Simulation summary

compound; system; functional; remark; result
reaction 12 CoSi2(s) + Co(Me-amd)2(g) → Si3N4(s) + 13 CoSi(s) + 8 SiC(s) + 9 H2(g); Me-amd: N,N'-dimethylacetamidinate; r²SCAN+rVV10//rev-vdW-DF2; this method missed its lab check, putting depositions too far uphill; "reaction free energy at 200 °C with each gas at 1 bar -16.06 eV; reaction free energy at 300 °C with each gas at 1 bar -16.70 eV; reaction free energy at 400 °C with each gas at 1 bar -17.34 eV"
the reaction RuCp2(g) + CH3OH(g) → Ru(s) + 2 CpH(g) + HCHO(g); -; rev-vdW-DF2; this method missed its lab check, putting depositions too far uphill; "reaction free energy at 200 °C with each gas at 1 bar 0.18 eV; reaction free energy at 300 °C with each gas at 1 bar -0.01 eV; reaction free energy at 400 °C with each gas at 1 bar -0.19 eV"
reaction Mo(PF3)6(g) + 12 (CH3)3CNH2(g) → Mo(s) + 12 CH3C(CH2)CH3(g) + 6 N2(g) + 6 PH3(g) + 18 HF(g); -; r²SCAN+rVV10//rev-vdW-DF2; this method missed its lab check, putting depositions too far uphill; reaction free energy at 400 °C with each gas at 1 bar -0.20 eV